PBEsol on HSE06 geometries run on 4H-SiC (P63mc), B on Si's site next to Cl on C's site, 4H polytype, charge +1, spin 1/2, on the hexagonal site of C and the quasi-cubic site of Si, about C1 symmetry, nucleus: C with 4 Si at 1.88 to 1.90 Å, 4.4 Å from the atom with the most spin finished: isotropic ¹³C hyperfine coupling a = 22.4 MHz, axial ¹³C hyperfine coupling b (A∥ = a + 2b) = 1.35 MHz, net spin on the atom (in its Voronoi cell) = 0.015 electrons
G0W0@ωB97X-D3(BJ)//ωB97X-D3(BJ) run on gaseous ZnEt2(NCMe), name: (acetonitrile)diethylzinc (remark: not checked against measurements) finished: binding energy of occupied level 8 (counted from the highest, with levels of like energy grouped) = 13.4 eV, binding energy of occupied level 9 (counted from the highest, with levels of like energy grouped) = 13.7 eV, binding energy of occupied level 10 (counted from the highest, with levels of like energy grouped) = 14.1 eV, binding energy of occupied level 11 (counted from the highest, with levels of like energy grouped) = 14.2 eV, binding energy of occupied level 12 (counted from the highest, with levels of like energy grouped) = 14.7 eV, binding energy of occupied level 13 (counted from the highest, with levels of like energy grouped) = 15.4 eV
HISS run on anatase TiO2 (I41/amd), N on O's site, net spin 0 μB at charge +1 and 1 μB at charge 0, in a metastable form at charge +1 (remark: one charge is never the lowest (negative U); a lower electronic state was found) finished: mass-weighted displacement ΔQ between the charge states (+1/0) = 1.82 amu^½ Å, largest displacement of an atom between the charge states (+1/0) = 0.18 Å
DFT-PBEsol run on bare Mo(110) surface, band of the symmetric W-C stretch of C bonded to O and W (mixed with the skeletal bend at C bonded to O and W; one mode per cell) at the reacting site after the step W(CO)6 → W(CO)5* + CO*, slab model with a cell area of 1.1 nm² (remark: the product may have lower forms) finished: mean length of the stretching bonds = 2.023 Å
DFT-HSE06 run on 1.5% biaxially tensile-strained SiO₂/Si(001) stack, Si atom (bonded to 2 O at 1.62 to 1.66 Å and 2 Si at 2.37 to 2.42 Å; 3.8 Å from the defect's centre; 2.1 Å into the Si from the interface) at a Si vacancy (charge -1; spin moment 1 μB; 2.1 Å into the Si from the interface) in a stack (remark: one small model of the interface; atoms move off their sites) finished: intrinsic-atomic-orbital (IAO) charge of Si (ground state) = 1.07 e
DFT-PBEsol run on Ru (P6₃/mmc), ordered alloy with platinum at a site fraction x = 1/16 on the ruthenium sublattice, charge-neutral Ru₁₅Pt cell with P6̄m2 symmetry finished: mean lattice constant a (of the host's cell) = 2.696 Å, mean lattice constant c (of the host's cell) = 4.262 Å
HSE06 on r2SCAN geometries run on a-In–Ga–Zn–O with cation ratio In:Ga:Zn = 10:1:1, In atom (bonded to 5 O; to 6 O without the defect; 2.86 Å from the defect) at an O vacancy (charge 0; the missing O was bonded to 3 In and 1 Ga; nearest metals Ga at 1.7 Å, In at 1.9 Å, In at 2.4 Å, In at 2.9 Å and In at 3.5 Å) (remark: such values missed their lab check, which had only other elements; a learned potential made the glass) finished: quadrupole coupling C_Q of ¹¹⁵In = 292 MHz
DFT-r2SCAN run on polar orthorhombic ZrO₂, Arᵢ (remark: this charge state isn't settled) finished: Bader charge of the Ar atom (defect charge +4) = -0.02 e
rev-vdW-DF2 run on reaction of adsorbed AlH(CH₃)₂ with adsorbed CuCl to form adsorbed AlH(CH₃)₂Cl and an adsorbed copper atom on Al/Cu-terminated η2-CuAl(001), with cell axes ordered b < c < a finished: Cu-Cl distance in the transition state (breaking bond) = 3.26 Å, Al-Cl distance in the transition state (forming bond) = 3.54 Å, magnitude of the transition state's imaginary frequency (rigid slab) = 32 cm-1, net Bader charge on the adsorbate in the transition state = -1.90 e, zero-point correction to the forward barrier = -0.01 eV
r2SCAN+rVV10 run on Hf_1 on Re(0001) finished: distance to the nearest Re atom (at its lowest site) = 2.58 Å, height above the clean surface's outermost atom (at its lowest site) = 2.01 Å, Bader charge (at its lowest site) = 1.00 e, magnitude of its Hirshfeld spin moment (at its lowest site) = 0.00 μB, energy in the hcp hollow less that in the fcc hollow = 0.222 eV
r2SCAN on r2SCAN+rVV10 geometries run on NH₂/NH-terminated β-Si₃N₄(0001) with 6.0 NH₂ nm⁻² and 6.0 NH nm⁻², adsorbed product of the step N-Ta(NtBu)(NEt2)2* + NH3 → N-Ta(NtBu)(NH2)(NEt2)* + HNEt2 (earlier: Ta(NtBu)(NEt2)3 binds at N-H and loses NEt2 as HNEt2), adsorbed at an areal density of 0.67/nm² (remark: the product may have lower forms) finished: shift of the vacuum level by the adsorbate (relative to the adsorbate-free surface) = 0.05 eV
HSE06 on r2SCAN+rVV10 geometries run on layered hexagonal (held flat) AlN with Zn on 8.33% of the cation sites and Ti on 8.33% of the cation sites, clamped to the wurtzite phase's (0001) plane at -2% biaxial strain, one quasi-random Al40Zn4Ti4N48 cell (remark: not checked against measurements) finished: highest filled level relative to the wurtzite film's (aligned at the anions) = 1.07 eV, lowest empty level relative to the wurtzite film's (aligned at the anions) = 0.46 eV
B2GP-PLYP-D3(BJ)//ωB97X-D3(BJ) run on gaseous RuO2I, name: iododioxoruthenium (remark: not checked against measurements; this method's vertical and adiabatic electronic energies are in an impossible order, so at least one is poor) finished: vertical ionization energy = 9.60 eV
r2SCAN+rVV10 with HSE06 band edges run on alpha-GeTe, N_Te, at the chemical-potential limit giving the lowest formation energy, Δμ(N) = -1.03 eV, Δμ(Te) = -0.08 eV (elemental references) (remark: not checked against measurements) finished: formation energy with Fermi level at valence band top (charge -2) = 3.19 eV, formation energy with Fermi level at valence band top (charge -3) = 3.31 eV
rev-vdW-DF2 with HSE06 band edges run on rhombohedral Bi₂Te₃, Pt_Bi, μ_i = μ_i(pure element) for every species (remark: not checked against measurements) finished: formation energy with Fermi level in mid gap = 0.81 eV, most stable charge with Fermi level in mid gap = 1 e
r2SCAN with half a core hole run on amorphous indium-gallium oxide (2:1 In:Ga), O atom (neighbours Ga at 2.00 Å (which has 5 O), In at 2.08 Å (6 O), Ga at 2.14 Å (6 O), In at 2.19 Å (6 O)), quenched, defect-free, sample ID 2, 1 eV broadening applied, energy calibrant: measured ZnO peak (remark: such values missed their lab check; a learned potential made the glass) finished: onset of the O K-edge absorption (where the cross-section reaches 0.25 Mb) = 532.03 eV, centroid of the O K-edge absorption (over 528 to 548 eV) = 538.51 eV, peak energy of the O K-edge absorption (1st of 2 peaks) = 535.0 eV, peak energy of the O K-edge absorption (2nd of 2 peaks) = 540.1 eV
ωB97X-D3(BJ) run on reactant-side complex in the gas-phase protolytic ligand exchange IrCl(CO)₃ + HN(CH₃)₂ → Ir(N(CH₃)₂)(CO)₃ + HCl, singlet state finished: H-Cl distance (bond that the reaction forms) = 2.59 Å, H-Cl Mayer bond order (bond that the reaction forms) = 0.04
rev-vdW-DF2 run on adlayer of CO on the Al-terminated (101̄1) surface of Ni₂Al₃, periodic surface cell of 1.21 square nanometres (remark: lies above a mixture of thinner and denser layers in rev-vdW-DF2) finished: work function (8.3 per nm²) = 4.87 eV, mean Bader charge per adsorbate (8.3 per nm²) = -0.73 e
LAK on r2SCAN geometries run on amorphous indium-zinc oxide (1:2 In:Zn), O atom (bonded to 4 Zn; to 3 Zn without the defect; 3.98 Å from the defect) at interstitial H (charge -1; as a hydroxyl; nearest metals Zn at 2.4 Å, Zn at 2.5 Å, Zn at 2.5 Å, Zn at 2.5 Å and In at 3.1 Å) (remark: such values missed their lab check; a learned potential made the glass; it may ionize in a larger cell; metals trap two of the electrons, and in HSE06 such forms are almost never as stable as charge +1; includes a lasting rearrangement of the glass) finished: quadrupole coupling C_Q of ¹⁷O = -1.81 MHz
PBEsol ΔSCF on r2SCAN+rVV10 geometries run on pristine AlN (101̄0) facet, surface Al atom (bonded to 3 N, and to Xe of the adsorbate; 0.1 Å below the adsorbate-free surface's top heavy atom) beside reacted XeF2 (split into Xe (on Al) and 2 × F (on Al)), adsorbed at an areal density of 1.08/nm² (remark: its lab check passed, but had no case like this; other products may be lower) finished: core-level Al 2p3/2 binding-energy shift (relative to the substrate's own line) = 0.59 eV
ωB97M-V/SMD//B3LYP-D4 run on HF₂⁻-mediated Al–N bond scission in the AlN model cluster AlCl₂(H₂O)-NHAl(OH)₂(H₂O) in water, extra explicit waters: 3, etchant: 1 M, path: new group binds to the metal first (remark: this method missed its lab check; includes the metal's uptake of water; the metal may hold too few waters; forms with a further bridge, which can be much lower, were left out) finished: Gibbs energy of the reactant complex relative to the separated reactants (25 °C) = -19.6 kJ/mol, Gibbs energy of the first transition state relative to the separated reactants (Al-F forms, 25 °C) = 1.1 kJ/mol, Gibbs energy of the first intermediate relative to the separated reactants (with the bond whole and a new group other than water on the metal, 25 °C) = -42.6 kJ/mol, Gibbs energy of the second transition state relative to the separated reactants (Al-F forms and 2 H transfers, 25 °C) = -15.1 kJ/mol, Gibbs energy of the second intermediate relative to the separated reactants (with the bond whole and a new group other than water on the metal, 25 °C) = -69.3 kJ/mol, Gibbs energy of the third transition state relative to the separated reactants (Al-N breaks, 25 °C) = -25.6 kJ/mol
DFT-r2SCAN run on a-In–Ga–Zn–O with cation ratio In:Ga:Zn = 2:3:1, O atom (bonded to 3 In and 1 Ga at 1.98 to 2.29 Å), quenched structure 4, no defects (remark: such values missed their lab check; a learned potential made the glass) finished: quadrupole coupling C_Q of ¹⁷O = -0.77 MHz, field-gradient asymmetry η = 0.77
DFT-HSE06 run on ZrSiO₄ (I4₁/amd), Agᵢ (remark: this charge state isn't settled) finished: distance from the Ag atom to its nearest neighbour, O (charge -2) = 2.25 Å
rev-vdW-DF2//r2SCAN+rVV10 run on GaAs(110) with Ga-OH and As-H surface groups, one on each top Ga and As atom, reaction O-H* + Si2Cl6 → O-Si(SiCl3)Cl2* + HCl (first ligand exchange; SiCl3 = trichlorosilyl), 1.35 nm² simulation cell (remark: r2SCAN+rVV10 missed its lab check on barriers; a lower path may exist) finished: activation barrier (from the adsorbed state) = 0.10 eV, transition-state energy (relative to the separated reactants) = -0.38 eV, reverse barrier (from the adsorbed products) = 0.62 eV, overall barrier (largest rise from any state to a later one, desorption included) = 0.21 eV
r2SCAN+rVV10 run on (001)-oriented polar orthorhombic Hf₀.₅Zr₀.₅O₂ (space group Pca2_1) between short-circuited oxygen-terminated RuO₂(100) electrodes, 8 cation planes thick, ordered alloy, rutile RuO2 strained to fit the film, abrupt single-domain model, polarization counted from cubic fluorite, with 1/2 O added and 1/2 H added for each outermost cation at its top interface, polarized away from the top interface (remark: the same calculation in HSE06 missed its lab check; sensitive to spin; the film became distorted at an interface) finished: electron barrier (interface that the polarization points away from) = 3.86 eV, electron barrier (interface that the polarization points toward) = 2.19 eV, hole barrier (interface that the polarization points away from) = 0.75 eV, hole barrier (interface that the polarization points toward) = 2.42 eV
HSE06 ΔSCF on r2SCAN geometries run on amorphous InGaZnO₄ (a-InGaZnO₄), O atom (of those within 4 Å) whose 1s level changes most at an O vacancy (charge +2) (remark: not checked against measurements; a learned potential made the glass; some sites include a lasting rearrangement of the glass) finished: scatter (1σ) of the core-level O 1s binding-energy shift (over 71 sites) = 0.40 eV
r2SCAN+rVV10//rev-vdW-DF2 run on the reaction CHC(C)NH2* → CHC(C)NH* + H* on Co/Si-terminated CoSi2(110) (remark: the same calculation in rev-vdW-DF2 missed its lab check) finished: activation barrier from the adsorbed reactant = 0.67 eV
PBE0-D3(BJ)/SMD//B3LYP-D4 run on NH₃-mediated hydrolytic Ge–Ge scission of GeH(OH)₂-GeH₃, a cluster model for germanium, in water, 3 additional explicit H₂O, etchant at 1 mol L⁻¹, associative reaction path (remark: this method missed its lab check; in ωB97M-V/SMD it lies below a neighboring minimum, so is no barrier from that side) finished: Gibbs energy of the first transition state relative to the separated reactants (Ge-O forms and H transfer, 25 °C) = 53.6 kJ/mol
LAK on r2SCAN geometries run on amorphous indium-zinc oxide (5:1 In:Zn), O atom (bonded to 1 In and 3 Zn; 2.87 Å from the defect) at an O vacancy holding two H (charge 0; as two H on metals; the missing O was bonded to 2 In and 1 Zn; nearest metals Zn at 1.9 Å, In at 2.2 Å, In at 2.4 Å, Zn at 3.2 Å and In at 3.4 Å) (remark: such values missed their lab check; a learned potential made the glass; the structure isn't a minimum in HSE06; the sign means little, as η is near 1) finished: quadrupole coupling C_Q of ¹⁷O = 2.41 MHz
PBE0-D3(BJ)//ωB97X-D3(BJ) run on gaseous MoCl2I2 (remark: the singlet is spin-contaminated, so the true gap may be twice this) finished: energy of the singlet relative to the triplet = 34.0 kJ/mol
DFT-HSE06 run on H interstitial close to the Si(001)/Si₂N₂O interface, 1.0 Å on the Si side of interface 1, coordinated by 1 Si at charge +1 and by 1 Si at charge -1 (remark: one site in one model; a metastable level; its depth differs with its charge; this method missed its lab check; includes rebonding) finished: vertical level above valence band of Si (charge -1 to 0) = 0.30 eV, relaxation energy after the vertical transition (charge -1 to 0) = 0.55 eV, mass-weighted displacement ΔQ between the charge states (0/-1) = 6.2 amu^½ Å
r2SCAN ΔSCF on r2SCAN+rVV10 geometries run on pristine Cu(100), Sn atom (in C6H18N3Sn; bonded to 3 N, and to 2 Cu of the surface) of reacted Sn(NMe2)4 (split into C6H18N3Sn (on Cu) and C2H6N (on Cu)), adsorbed at an areal density of 0.99/nm² (remark: its lab check passed, but had no case like this; its calibration, in a metal, may not carry over; other products may be lower) finished: core-level Sn 3d5/2 binding energy (from the Fermi level, calibrated to one measured line) = 485.44 eV